Simulation summary

1. monoclinic Sr<sub>2</sub>Ba<sub>4</sub>C<sub>9</sub> (100) surface (space group C2/m, monoclinic): r2SCAN+rVV10 specific surface energy 0.74 J m⁻²
2. Rb12Sc3In11O26 (space group R3): r²SCAN bulk modulus B<sub>0</sub> 92 GPa
3. orthorhombic Al<sub>3</sub>Rb<sub>3</sub>Cs<sub>6</sub>H<sub>4</sub>F<sub>14</sub> (space group Immm, orthorhombic): derived from HSE06, and from the study of self-trapping (r2SCAN, with the carrier's self-interaction removed), with any spin-orbit correction calculated E<sub>g</sub> (incl. any SOC shift) − STH level depth 2.06 eV
4. rhombohedral Al<sub>12</sub>Ge (space group R-3, rhombohedral): r²SCAN cell volume per atom 16.1 A^3/atom
5. trigonal Ac<sub>7</sub>Ca<sub>14</sub>P<sub>6</sub>NI<sub>28</sub> (space group P3, trigonal), gap: HSE06, wavelength: 589, thickness: 500: r2SCAN with independent particles and HSE06's gap, at 589 nm real part of the refractive index at 589 nm (provided the direct gap exceeds the photon energy) 2.22, birefringence at 589 nm (if below the direct band gap) 0.108
6. orthorhombic Zn<sub>4</sub>OsRu<sub>3</sub>Ni<sub>24</sub> (space group Amm2, orthorhombic): r²SCAN enthalpy of formation 0.00 eV/atom
7. CaNi4Zn8 (space group I4/mmm): r²SCAN crystal density 7.37 g/cc, decomposition energy ΔE<sub>d</sub> (compound minus competing phases) 9 meV atom⁻¹, cohesive energy E<sub>c</sub> 2.77 eV/atom, electronic DOS g(E<sub>F</sub>) 0.42 per eV per atom
8. cubic Co<sub>13</sub>Ge<sub>3</sub> (space group Pm-3m, cubic): r²SCAN total magnetic moment per atom 1.36 μ_B/atom
9. monoclinic Sc<sub>15</sub>PtGe<sub>8</sub>Se<sub>32</sub> (space group C2/m, monoclinic): r2SCANh cell volume per atom 25.5 A^3/atom
10. orthorhombic CoSb<sub>2</sub> (010) surface (space group P2<sub>1</sub>2<sub>1</sub>2, orthorhombic), treated as non-magnetic: r²SCAN specific surface energy 1.03 J m⁻²
11. Ti6Mo2N7 (space group P4/mmm): r²SCAN enthalpy of formation -1.59 eV/atom
12. orthorhombic Ga<sub>2</sub>Zn<sub>4</sub>Ag<sub>5</sub>Cu (space group Pmm2, orthorhombic): r²SCAN enthalpy of formation 0.00 eV/atom